Calculations on Ca3Al2Si3O12 (space group Ia-3d) with r2SCAN yield a rms displacement along one axis at 0 K (Ca) of 0.044 Å, a rms displacement along one axis at 0 K (Al) of 0.043 Å, a rms displacement along one axis at 0 K (Si) of 0.038 Å and a rms displacement along one axis at 0 K (O) of 0.050 Å.
With r²SCAN+U, we obtain for tetragonal PdCrSbO<sub>6</sub> (space group P4<sub>2</sub>nm, tetragonal) a rms displacement along one axis at 0 K (Pd) of 0.027 Å, a rms displacement along one axis at 0 K (Cr) of 0.035 Å, a rms displacement along one axis at 0 K (Sb) of 0.028 Å and a rms displacement along one axis at 0 K (O) of 0.053 Å.
Calculations on rhombohedral BiMg<sub>2</sub>ZrO<sub>6</sub> (space group R3, rhombohedral) with r2SCAN yield a rms displacement along one axis at 0 K (Bi) of 0.028 Å, a rms displacement along one axis at 0 K (Mg) of 0.050 Å, a rms displacement along one axis at 0 K (Zr) of 0.033 Å and a rms displacement along one axis at 0 K (O) of 0.056 Å.
Calculations on orthorhombic VOCl (space group Pmmn, orthorhombic) with r²SCAN+U+rVV10 yield a rms displacement along one axis at 0 K (V) of 0.040 Å, a rms displacement along one axis at 0 K (O) of 0.053 Å and a rms displacement along one axis at 0 K (Cl) of 0.058 Å.
Calculations on Tl2CaO2 (space group R-3m) with r²SCAN+rVV10 yield a rms displacement along one axis at 0 K (Tl) of 0.038 Å, a rms displacement along one axis at 0 K (Ca) of 0.046 Å and a rms displacement along one axis at 0 K (O) of 0.062 Å.
Calculations on RbBiTe2 (space group R-3m) with r²SCAN+rVV10 yield a rms displacement along one axis at 0 K (Rb) of 0.055 Å, a rms displacement along one axis at 0 K (Bi) of 0.039 Å and a rms displacement along one axis at 0 K (Te) of 0.043 Å.
With r2SCAN, we obtain for B82-Zr<sub>2</sub>Al (space group P6<sub>3</sub>/mmc, hexagonal) a rms displacement along one axis at 0 K (Zr) of 0.038 Å and a rms displacement along one axis at 0 K (Al) of 0.052 Å.
Calculations on tetragonal FeTaMoO<sub>6</sub> (space group P4<sub>2</sub>nm, tetragonal) with r²SCAN+U yield a rms displacement along one axis at 0 K (Fe) of 0.042 Å, a rms displacement along one axis at 0 K (Ta) of 0.031 Å, a rms displacement along one axis at 0 K (Mo) of 0.033 Å and a rms displacement along one axis at 0 K (O) of 0.055 Å.
Calculations on Ca<sub>3</sub>Zn<sub>3</sub>Te<sub>2</sub>O<sub>12</sub> garnet with r2SCAN yield a rms displacement along one axis at 0 K (Ca) of 0.047 Å, a rms displacement along one axis at 0 K (Zn) of 0.041 Å, a rms displacement along one axis at 0 K (Te) of 0.028 Å and a rms displacement along one axis at 0 K (O) of 0.055 Å.
With r²SCAN+rVV10, we obtain for In3Te4 (space group R-3m) a rms displacement along one axis at 0 K (In) of 0.046 Å and a rms displacement along one axis at 0 K (Te) of 0.043 Å.
With r²SCAN+rVV10, we obtain for 3R-MoSe<sub>2</sub> (space group R3m, rhombohedral) a rms displacement along one axis at 0 K (Mo) of 0.032 Å and a rms displacement along one axis at 0 K (Se) of 0.037 Å.
Calculations on tetragonal Na<sub>3</sub>AuO<sub>2</sub> (space group P4<sub>2</sub>/mnm, tetragonal) with r2SCAN yield a rms displacement along one axis at 0 K (Na) of 0.069 Å, a rms displacement along one axis at 0 K (Au) of 0.037 Å and a rms displacement along one axis at 0 K (O) of 0.061 Å.
Calculations on tetragonal Co<sub>8</sub>Ir (space group I4/mmm, tetragonal) with r2SCAN yield a rms displacement along one axis at 0 K (Co) of 0.039 Å and a rms displacement along one axis at 0 K (Ir) of 0.028 Å.
Calculations on Li2TaO3 (space group C2/m) with r2SCAN yield a rms displacement along one axis at 0 K (Li) of 0.096 Å, a rms displacement along one axis at 0 K (Ta) of 0.027 Å and a rms displacement along one axis at 0 K (O) of 0.054 Å.
With r2SCAN, we obtain for monoclinic CuAl<sub>2</sub>O<sub>4</sub> (space group Cm, monoclinic) a rms displacement along one axis at 0 K (Cu) of 0.041 Å, a rms displacement along one axis at 0 K (Al) of 0.043 Å and a rms displacement along one axis at 0 K (O) of 0.051 Å.
With r2SCAN, we obtain for orthorhombic SrMn<sub>2</sub>S<sub>4</sub> (space group Fdd2, orthorhombic) a rms displacement along one axis at 0 K (Sr) of 0.046 Å, a rms displacement along one axis at 0 K (Mn) of 0.047 Å and a rms displacement along one axis at 0 K (S) of 0.055 Å.